First-principles data

A surface Zr atom (bonded to 6 O and H, and to Si of the adsorbate; 1.3 Å below the adsorbate-free surface's top heavy atom) beside reacted Si2H6 (split into SiH3 (on O) and SiH3 (on Zr)) on clean monoclinic ZrO2(-111) surface (adsorption density 0.75 nm⁻²) was studied in r2SCAN on r2SCAN+rVV10 geometries (remark: other products may be lower), where its Bader effective charge of zirconium in the ground state equals 2.61 e.